Computed values

When Li4IrAgSn2 (#115) is calculated with r²SCAN, the density of states at the Fermi level with spin-orbit coupling is 0.35 per eV per atom.
When Ti2CrRu (#123) is calculated with r²SCAN, the average partial charge on titanium by Bader partitioning is 1.22 e, the average partial charge on chromium by Bader partitioning is -0.53 e and the average partial charge on ruthenium by Bader partitioning is -1.91 e.
We ran r²SCAN on AgHg6F12 (R-3) and found that its Ag 4d projected DOS at the Fermi level (states/eV per Ag atom) is 0.013, its Hg 5d projected DOS at the Fermi level (states/eV per Hg atom) is 0.001 and its F 2p projected DOS at the Fermi level (states/eV per F atom) is 0.025.
When 3R-TaS2 is calculated with r²SCAN+rVV10 shifted to the HSE06 gap, the computed E_onset − E_g is 0.09 eV, the direct-transition absorption onset at α = 10 × 10⁴ cm⁻¹ is 0.57 eV, the optical absorption coefficient for vertical transitions at a wavelength of 589 nm is 10 per μm and the limiting efficiency of a 0.5-micrometre-thick solar cell based on the direct absorption spectrum is 12.3 %.